Simulation summary

According to r²SCAN, cubic CsCdCl3 [Pm-3m] has an effective mass of electrons of 0.27 mₑ.

According to r2SCAN+D3(BJ), RbN3 (rubidium azide) [P4/mmm, no. 123] has an effective mass of electrons of 0.63 mₑ.

At the GLLB-SC level, zinc-blende Si0.5Ge0.5 (+1% biaxial strain in the (001) plane, other dimensions held) shows an effective mass of electrons of 0.28 mₑ.

At the GGA-PBEsol level, α-boron (-2% biaxial strain in the (0001) plane) (remark: doubtful) shows an effective mass of electrons of 1.01 mₑ. Experiment gives unstrained B (β-rhombohedral, R-3m) an electron mass of 4.5 m_e.

At the DFT-LDA level, Al2S3 (aluminum sulfide) [R-3c, no. 167] shows an effective mass of electrons of 0.44 mₑ.

At the GGA-PBEsol level, nitratine (sodium nitrate) [R-3c, no. 167] (at 2.5 GPa) shows an effective mass of electrons of 2.52 mₑ.

According to GLLB-SC, BaSb2O6 (barium antimonate) [P-31m, no. 162] (on the lattice of SrSb2O6) has an effective mass of electrons of 0.50 mₑ.

At the r²SCAN level, InAlO3 [R3m, no. 160] (+1.2% biaxial strain in the (0001) plane) shows an effective mass of electrons of 0.28 mₑ.

At the GLLB-SC level, zinc-blende indium phosphide (-0.75% biaxial strain in the (001) plane) shows an effective mass of electrons of 0.08 mₑ. As measured, unstrained InP (F-43m) has an electron mass of 0.077 m_e (conductivity).

At the LAK level, ScAlN2 [P3m1] (-3% biaxial strain in the (0001) plane) (remark: doubtful) shows an effective mass of electrons of 0.89 mₑ.

According to GGA-PBEsol, InAl2PAs2 [I-4m2] (+1.5% biaxial strain in the (001) plane, other dimensions held) has an effective mass of electrons of 0.09 mₑ.

According to revPBE, rock-salt sodium chloride (at 4 GPa) has an effective mass of electrons of 0.40 mₑ.

According to TASK, Ca2MgWO6 (calcium magnesium tungstate) [Fm-3m, no. 225] (remark: doubtful) has an effective mass of electrons of 1.20 mₑ.

According to GGA-PBEsol, InAlPAs [Pmm2, no. 25] (-1.5% biaxial strain in the (001) plane) has an effective mass of electrons of 0.30 mₑ.

At the GGA-PBE level, pyrite iron disulfide (at 20 GPa) shows an effective mass of electrons of 0.32 mₑ.

According to GGA-PBEsol, HgBe2S3 [P3m1, no. 156] has an effective mass of electrons of 0.23 mₑ.

According to r²SCAN, O3-NaScO2 (+2% biaxial strain in the (0001) plane, other dimensions held) has an effective mass of electrons of 1.26 mₑ.

According to r2SCAN+D3(BJ), 1T-tin disulfide (+2% biaxial strain in the (0001) plane) has an effective mass of electrons of 0.44 mₑ.

At the GGA-PBE level, B1 rubidium fluoride (at 1 GPa) shows an effective mass of electrons of 0.47 mₑ.

At the DFT-LDA level, rhombohedral yttrium oxyfluoride shows an effective mass of electrons of 1.33 mₑ.

According to PBEsol+SOC, rutile tin dioxide (-1.5% biaxial strain in the (001) plane) has an effective mass of electrons of 0.18 mₑ. Experiment gives unstrained SnO2 (P42/mnm) an electron mass of 0.3 m_e (density-of-states).

At the mBJ level, antifluorite sodium selenide [Fm-3m, no. 225] (at 1 GPa) shows an effective mass of electrons of 0.38 mₑ.

At the r²SCAN level, cubic rubidium selenide (at 0.5 GPa) shows an effective mass of electrons of 0.33 mₑ.

At the GGA-PBEsol level, rock-salt AgBr [Fm-3m] shows an effective mass of electrons of 0.18 mₑ. In experiments on AgBr (Fm-3m), the electron mass is 0.29 m_e.